Calculated properties

an As dangling bond (backed by one As, one Ga and one In) with added OH near the interface of Al2O3 on As-terminated In0.5Ga0.5As(001), 0.9 Å into the In0.5Ga0.5As from interface 1, the upper As-terminated (001) face of In0.5Ga0.5As against Al2O3; HSE06 (remark: one site in one model; the carrier is trapped on other atoms nearby; the site was built around H, so may be tight; a lower structure may be missing; the passivant doesn't stay bonded at the defect; the defect moves or rebonds away from this site; not checked against measurements); binding energy (positive if bound) relative to a free OH radical (Fermi level at the VBM of In0.5Ga0.5As): 3.59 eV
Si dangling bond (backed by two Ge and one O) with added OH near the interface of HfO2/SiO2 on Si0.75Ge0.25(001) strained to Si, 0.4 Å into the Si0.75Ge0.25 from interface 4, the lower (001) face of Si0.75Ge0.25 against SiO2; r²SCAN (remark: one site in one model; the site was built around H, so may be tight; a lower structure may be missing; not checked against measurements); EB vs. free OH radical, positive if bound, constant charge 0: 5.29 eV; binding energy (positive if bound) relative to a free OH radical (Fermi level at the VBM of Si0.75Ge0.25): 5.29 eV; binding energy (positive if bound) relative to a free OH radical (Fermi level at mid-gap of Si0.75Ge0.25): 5.29 eV; binding energy (positive if bound) relative to a free OH radical (Fermi level at the CBM of Si0.75Ge0.25): 5.20 eV